Calculated properties

| Crystal | Case | Theory | Remark | Result |
|---|---|---|---|---|
| methylated amorphous SiO2 (a model of SiOCH), with 2.8 Si-CH3 and 1.4 OH per nm² | reaction O-H* + Si2Cl6 → O-SiCl3* + SiHCl3, 1.45 nm² cell, gas at 10 Pa | transition-state theory on rev-vdW-DF2//r²SCAN+rVV10 | this method missed its lab check on sticking probabilities; one patch of a glass that a learned potential made; the slab may have a lower form; with estimated vibrations | log10 of the net rate per site in s⁻¹ at 150 °C, ignoring competing reactions -14.7; log10 of the net rate per site in s⁻¹ at 250 °C, ignoring competing reactions -12.3; log10 of the net rate per site in s⁻¹ at 350 °C, ignoring competing reactions -10.6; log10 of the net rate per site in s⁻¹ at 450 °C, ignoring competing reactions -9.4 |
| clean Ru(0001) | reaction [C6H17N2Si]* + HfCl4 → Cl* + [C6H17N2Si]HfCl3* at a full inhibitor layer of bis(dimethylamino)dimethylsilane (bound by SiMe2(NMe2)2 → SiC6H17N2* + ½ H2; 1.9 per nm²), cell footprint 1.57 nm², gas pressure set to 10 Pa | transition-state theory on optB88-vdW//r²SCAN+rVV10 | not checked against measurements; from a constrained structure, not a true saddle; the constraint may raise the top; the product can fall back, so it assumes a further step that takes 1 s; with estimated vibrations | log10 of the net rate per site in s⁻¹ at 150 °C, ignoring competing reactions -5.3; log10 of the net rate per site in s⁻¹ at 250 °C, ignoring competing reactions -6.7; log10 of the net rate per site in s⁻¹ at 350 °C, ignoring competing reactions -7.7 |
| amorphous Al2O3 with 7.2 OH per nm² | reaction [C2H5O]* + Hf(NMe2)4 → NMe2* + [C2H5O]Hf(NMe2)3 (Hf(NMe2)4 = tetrakis(dimethylamido)hafnium) at a full inhibitor layer of ethanol (bound by EtOH + OH* → C2H5O* + H2O; 5.4 per nm²), less one molecule per cell,, 1.11 nm² cell, gas at 10 Pa | transition-state theory on r²SCAN+rVV10 | not checked against measurements; from a constrained structure, not a true saddle; one patch of a glass that a learned potential made; the separated products may be too high; the slab has a lower form; with estimated vibrations | log10 of the net rate per site in s⁻¹ at 150 °C, ignoring competing reactions -9.9; log10 of the net rate per site in s⁻¹ at 250 °C, ignoring competing reactions -9.1; log10 of the net rate per site in s⁻¹ at 350 °C, ignoring competing reactions -8.5 |
| bare TiN(100) slab | reaction RuO4 → RuO3* + O* at a full inhibitor layer of pivalic acid (bound by tBuCOOH → C5H9O2* + ½ H2; 3.9 per nm²), cell footprint 1.78 nm², gas pressure set to 10 Pa | transition-state theory on optB88-vdW//r²SCAN+rVV10 | not checked against measurements; each molecule is taken to wait as the bound ion; from a constrained structure, not a true saddle; its electronic state is in doubt; the adsorbed precursor is ionized, so this holds only at about one per cell; the reference layer relaxed to a lower form; the top may be a constrained point on the way into the layer; with estimated vibrations | log10 of the net rate per site in s⁻¹ at 150 °C, ignoring competing reactions -7.0; log10 of the net rate per site in s⁻¹ at 250 °C, ignoring competing reactions -5.3; log10 of the net rate per site in s⁻¹ at 350 °C, ignoring competing reactions -4.3 |
| non-crystalline Si₃N₄ with 4.3 surface NH₂ and 4.3 surface NH per square nanometer | reaction [C2H3O2]* + Ru(acac)3 → acac* + [C2H3O2]Ru(acac)2 (Ru(acac)3 = tris(acetylacetonato)ruthenium) at a full inhibitor layer of acetic acid (bound by AcOH + NH2* → C2H3O2* + NH3; 4.3 per nm²), cell footprint 1.16 nm², gas pressure set to 10 Pa | transition-state theory on rev-vdW-DF2//r²SCAN+rVV10 | not checked against measurements; crowded by its periodic images; from a constrained structure, not a true saddle; its edge-sharing tetrahedra may be unusually reactive; one patch of a glass that a learned potential made; the final products' energy is unknown; the slab has a lower form; with estimated vibrations | log10 of the net rate per site in s⁻¹ at 150 °C, ignoring competing reactions -44.8; log10 of the net rate per site in s⁻¹ at 250 °C, ignoring competing reactions -36.9; log10 of the net rate per site in s⁻¹ at 350 °C, ignoring competing reactions -31.6 |
| amorphous HfO2 with 6.7 OH per nm² | reaction O-[C4H12NSi]* + HfI4 → O-HfI3* + [C4H12NSi]I at a full inhibitor layer of bis(dimethylamino)dimethylsilane (bound by SiMe2(NMe2)2 + H* → SiC4H12N* + C2H7N; 1.7 per nm²), 1.19 nm² cell, gas at 10 Pa | transition-state theory on rev-vdW-DF2//r²SCAN+rVV10 | not checked against measurements; an unconfirmed saddle; one patch of a glass that a learned potential made; with estimated vibrations | log10 of the net rate per site in s⁻¹ at 150 °C, ignoring competing reactions -19.5; log10 of the net rate per site in s⁻¹ at 250 °C, ignoring competing reactions -16.3; log10 of the net rate per site in s⁻¹ at 350 °C, ignoring competing reactions -14.1 |
| clean C54-TiSi₂(001) | reaction Hf(NMe2)4 → C8H23HfN4* + H* (by C-H scission; Hf(NMe2)4 = tetrakis(dimethylamido)hafnium) at a full inhibitor layer of acetic acid (bound by AcOH → C2H3O2* + H*; 3.2 per nm²), less one molecule per cell,, cell footprint 1.57 nm², gas pressure set to 10 Pa | transition-state theory on rev-vdW-DF2//r²SCAN+rVV10 | not checked against measurements; assumes that the H is carried off; the slab has a lower form; with estimated vibrations | log10 of the net rate per site in s⁻¹ at 150 °C, ignoring competing reactions -2.7; log10 of the net rate per site in s⁻¹ at 250 °C, ignoring competing reactions -3.5; log10 of the net rate per site in s⁻¹ at 350 °C, ignoring competing reactions -4.1 |
| clean W(110) | reaction [S]* + SiH3(NiPr2) → NiPr2* + [S]SiH3 (SiH3(NiPr2) = (diisopropylamino)silane) at a full inhibitor layer of butanethiol (bound by BuSH → C4H9* + S* + ½ H2; 2.7 per nm²), cell footprint 1.48 nm², gas pressure set to 10 Pa | transition-state theory on r²SCAN+rVV10 | not checked against measurements; from a constrained structure, not a true saddle; the final products' energy is unknown; with estimated vibrations | log10 of the net rate per site in s⁻¹ at 150 °C, ignoring competing reactions -42.6; log10 of the net rate per site in s⁻¹ at 250 °C, ignoring competing reactions -32.8; log10 of the net rate per site in s⁻¹ at 350 °C, ignoring competing reactions -27.7 |